reaction MoH2Cp2* → MoH2(cyclo[CCHCHCHCH])(Cp)* + H* on Si-terminated tetragonal MoSi2(112) precovered with 6.1 Cl per nm², surface cell area 1.65 nm²
functional: optB88-vdW//rev-vdW-DF2
remark: the same calculation in rev-vdW-DF2 missed its lab check on clean surfaces' barriers; the surface itself rearranges; the layer rearranges into a higher form than its reference, and a lower one may exist; the search may have missed a lower arrangement of the layer; may include a further rebuilding of the surface
E_TS − E(gas-phase reactant): 0.85 eV

*N$_{2}$H$_{4}$ → *NH$_{2}$NH + *H on C$_{6}$H$_{6}$*-precovered Mo(110), 1.7 C$_{6}$H$_{6}$* nm⁻², 1.75 nm² cell
functional: rev-vdW-DF2
remark: this method missed its lab check on clean surfaces' barriers; any barrier to entering the layer is left out
E_TS − E(gas-phase reactant): -0.89 eV

SiH₂Cl₂* → SiH₂Cl* + Cl* on the Si-terminated NbSi₂(10-12) surface with 7.8 CH₃/nm² preadsorbed, surface cell area 1.53 nm²
functional: RPBE//rev-vdW-DF2
remark: the surface itself rearranges; the layer rearranges into a higher form than its reference, and a lower one may exist; may include a further rebuilding of the surface; any barrier to entering the layer is left out
E_TS − E(gas-phase reactant): 2.11 eV

splitting of N₂H₄* into 2 NH₂* on the ruthenium (10-15) facet bearing an acetylacetonate (acac) adlayer of 1.8 ligands per nm², 1.69 nm² cell, acac: acetylacetonate
functional: rev-vdW-DF2
remark: this method missed its lab check on clean surfaces' barriers; any barrier to entering the layer is left out
E_TS − E(gas-phase reactant): -2.13 eV

SiHCl₃* → SiHCl₂* + Cl* on Co/Si-terminated CoSi(100) with 1.9 EtCp/nm² preadsorbed, surface cell area 1.56 nm²
functional: r²SCAN+rVV10//rev-vdW-DF2
remark: the same calculation in rev-vdW-DF2 missed its lab check on clean surfaces' barriers; any barrier to entering the layer is left out; DFT didn't follow the whole path; the slab's lower magnetic state isn't used
E_TS − E(gas-phase reactant): -0.40 eV

WOCl₄* → WOCl₃* + Cl* on Si-terminated tetragonal WSi₂(112) with 6.4 Cl/nm² preadsorbed, surface cell area 1.24 nm²
functional: rev-vdW-DF2
remark: this method missed its lab check on clean surfaces' barriers; the layer has a lower arrangement that the search missed; the surface itself rearranges; may include a further rebuilding of the surface; any barrier to entering the layer is left out; only an estimate, as no saddle converged
E_TS − E(gas-phase reactant): 0.20 eV

splitting of N₂H₄* into 2 NH₂* on the rhodium (211) facet bearing an acetylacetonate (acac) adlayer of 1.7 ligands per nm², 1.78 nm² cell, acac: acetylacetonate
functional: r²SCAN+rVV10//rev-vdW-DF2
remark: the same calculation in rev-vdW-DF2 missed its lab check on clean surfaces' barriers; any barrier to entering the layer is left out; the slab's lower magnetic state isn't used
E_TS − E(gas-phase reactant): -1.47 eV

Cu(acac)2* → Cu(CH₃C(O)CHC(CH₂)O)(acac)* + H* step on Al-terminated θ-CuAl₂(001) with 1.6 CH₃CH(CH₂)CH₃ per 100 Å² preadsorbed, 1.83 nm² cell, acac: acetylacetonate
functional: rev-vdW-DF2
remark: this method missed its lab check on clean surfaces' barriers; the surface itself rearranges; counts from the reactant's rearranged layer
E_TS − E(gas-phase reactant): -3.93 eV

reaction Ir(EtCp)(CO)2* → Ir(CO)2* + (EtCp)* on Ir(111) precovered with 5.6 CO per nm², surface cell area 1.61 nm²
functional: RPBE//rev-vdW-DF2
remark: any barrier to entering the layer is left out
E_TS − E(gas-phase reactant): 1.00 eV

surface reaction SiH₄* → SiH₃* + H* on the (111) face of NiSi with mixed Ni–Si termination and 1.9 preadsorbed OCH(CH3)CH2N(CH3)2 per nm², 1.54 nm² cell, dmap: 1-dimethylamino-2-propoxide
functional: optB88-vdW//rev-vdW-DF2
remark: the same calculation in rev-vdW-DF2 missed its lab check on clean surfaces' barriers; the layer has a lower arrangement that the search missed
E_TS − E(gas-phase reactant): 0.00 eV

dissociation of adsorbed IrCl₃ into adsorbed IrCl₂ and adsorbed Cl on the Si-terminated (011) surface of IrSi (b < a < c setting) precovered with 19.1 Ir per nm², surface cell area 1.57 nm²
functional: r²SCAN+rVV10//rev-vdW-DF2
remark: the same calculation in rev-vdW-DF2 missed its lab check on clean surfaces' barriers; the surface itself rearranges
E_TS − E(gas-phase reactant): -6.36 eV

dissociation of adsorbed Al(CH₃)₂Cl into adsorbed Al(CH₃)₂ and Cl on PF₃-precovered Al/Co-terminated CoAl(110) (3.3 PF₃/nm²), surface cell area 0.91 nm²
functional: optB88-vdW//rev-vdW-DF2
remark: the same calculation in rev-vdW-DF2 missed its lab check on clean surfaces' barriers; the saddle is mainly another motion than the bond's breaking
E_TS − E(gas-phase reactant): -1.19 eV

splitting of SiI₃CH₃* into CH₃* and SiI₃* on the scandium/silicon-terminated (010) face of ScSi (c the shortest axis, b the longest)
functional: r²SCAN+rVV10//rev-vdW-DF2
remark: the same calculation in rev-vdW-DF2 missed its lab check; it probably has a faster way to split; only an estimate, as no saddle converged; a reactant or product has no intact minimum
E_TS − E(gas-phase reactant): -1.02 eV

reaction Sc(Me-amd)Cp2* → Sc(Me-amd)(Cp)* + (Cp)* on Al/Sc-terminated Al3Sc(111) precovered with 2.0 (Cp) per nm², 2.03 nm² cell, Me-amd: N,N'-dimethylacetamidinate
functional: optB88-vdW//rev-vdW-DF2
remark: the same calculation in rev-vdW-DF2 missed its lab check on clean surfaces' barriers; the path may rise further; any barrier to entering the layer is left out; only an estimate, as no saddle converged
E_TS − E(gas-phase reactant): -0.63 eV

bond cleavage in SiBr₃CH₃* to yield SiBr₃* and CH₃* on the Si-terminated TiSi(210) slab (bulk cell with b < c < a)
functional: RPBE//rev-vdW-DF2
remark: only an estimate, as no saddle converged
E_TS − E(gas-phase reactant): 1.43 eV

reaction Ru(acac)2(CO)2* → Ru(acac)(CO)2* + acac* on Al-terminated RuAl(100) precovered with 1.9 CH3CH(CH2)CH3 per nm², 1.61 nm² cell, acac: acetylacetonate
functional: rev-vdW-DF2
remark: this method missed its lab check on clean surfaces' barriers; any barrier to entering the layer is left out
E_TS − E(gas-phase reactant): -4.23 eV

SiHCl₃* → SiHCl₂* + Cl* on Br-precovered, Si-terminated TaSi₂(10-12) (7.9 Br/nm²), surface cell area 1.53 nm²
functional: r²SCAN+rVV10//rev-vdW-DF2
remark: the same calculation in rev-vdW-DF2 missed its lab check on clean surfaces' barriers; the layer has a lower arrangement that the search missed; the surface itself rearranges; the layer rearranges into a higher form than its reference, and a lower one may exist; may include a further rebuilding of the surface; only an estimate, as no saddle converged
E_TS − E(gas-phase reactant): 2.35 eV

reaction Al(CH3CH(CH2)CH3)3* → Al(CH3CH(CH2)CH3)2* + CH3CH(CH2)CH3* on Al/Ni-terminated NiAl(110) precovered with 1.8 CH3CH(CH2)CH3 per nm², surface cell area 1.64 nm²
functional: RPBE//rev-vdW-DF2
E_TS − E(gas-phase reactant): 1.24 eV

TaI₅* → TaI₄* + I* on the Al-terminated Al₃Ta(110) surface with 7.2 CH₃/nm² preadsorbed, surface cell area 1.4 nm²
functional: rev-vdW-DF2
remark: this method missed its lab check on clean surfaces' barriers; the layer has a lower arrangement that the search missed; the layer rearranges into a higher form than its reference, and a lower one may exist; any barrier to entering the layer is left out; only an estimate, as no saddle converged
E_TS − E(gas-phase reactant): -0.36 eV

splitting of Co(CO)₃(NO)* into Co(CO)₂(NO)* + CO* on the mixed cobalt/silicon-terminated CoSi₂(110) surface
functional: rev-vdW-DF2
remark: this method missed its lab check; the barrier may be far too high, as the path may not begin at the reactant's lowest pose; it probably has a faster way to split; the saddle is mainly another motion than the bond's breaking
E_TS − E(gas-phase reactant): -1.82 eV

reaction Ti(CH3CH(CH3)O)4* → Ti(CH3CH(CH3)O)3(CH3C(CH3)O)* + H* on Si-terminated C54-TiSi2(111) precovered with 13.2 H per nm², surface cell area 1.82 nm²
functional: r²SCAN+rVV10//rev-vdW-DF2
remark: the same calculation in rev-vdW-DF2 missed its lab check on clean surfaces' barriers; the layer has a lower arrangement that the search missed; the surface itself rearranges; the layer rearranges into a higher form than its reference, and a lower one may exist; the search may have missed a lower arrangement of the layer; may include a further rebuilding of the surface
E_TS − E(gas-phase reactant): -0.01 eV
coverage-induced shift of the transition-state energy from its clean-surface value, both relative to the gas phase: 0.86 eV

RhF₆* → RhF₅* + F* on Si-terminated RhSi(011) (MnP type, b < a < c) with 12.6 H nm⁻² preadsorbed, surface cell area 1.58 nm²
functional: RPBE//rev-vdW-DF2
remark: any barrier to entering the layer is left out
E_TS − E(gas-phase reactant): -4.05 eV

acac dissociation from adsorbed Al(acac)(CH₃)₂ to Al(CH₃)₂* + acac* on Cu(111), acac: acetylacetonate
functional: RPBE//rev-vdW-DF2
remark: DFT didn't follow the whole path
E_TS − E(gas-phase reactant): 2.44 eV

reaction Ti(N(CH3)2)2Cl2* → Ti(N(CH3)2)2Cl* + Cl* on Al-terminated Al3Ti(110) precovered with 7.1 CH3 per nm², surface cell area 1.4 nm²
functional: r²SCAN+rVV10//rev-vdW-DF2
remark: the same calculation in rev-vdW-DF2 missed its lab check on clean surfaces' barriers; the layer has a lower arrangement that the search missed; the layer rearranges into a higher form than its reference, and a lower one may exist; the search may have missed a lower arrangement of the layer; the layer is metastable; any barrier to entering the layer is left out; only an estimate, as no saddle converged
E_TS − E(gas-phase reactant): 0.11 eV

the reaction SiH3N(CH3)2* → SiH2N(CH3)2* + H* on Si-terminated PtSi(011) (axes b < a < c) precovered with 5.1 F per nm², 1.58 nm² cell
functional: rev-vdW-DF2
remark: this method missed its lab check on clean surfaces' barriers; the surface itself rearranges; the layer rearranges into a higher form than its reference, and a lower one may exist; any barrier to entering the layer is left out; DFT didn't follow the whole path
E_TS − E(gas-phase reactant): -0.30 eV

Si₂Cl₆* → 2 SiCl₃* at the Si-terminated Mo₃Si(110) surface covered beforehand by 3.0 CO per square nanometre, surface cell area 1.35 nm²
functional: optB88-vdW//rev-vdW-DF2
remark: the same calculation in rev-vdW-DF2 missed its lab check on clean surfaces' barriers; any barrier to entering the layer is left out; DFT didn't follow the whole path
E_TS − E(gas-phase reactant): -0.27 eV